Computed values

triclinic C₁₂H₃₈B₄N₂O₆ [P1̄, no. 2] / HSE / calculated minimum direct band gap 7.22 eV / calculated SOC-corrected band gap 7.19 eV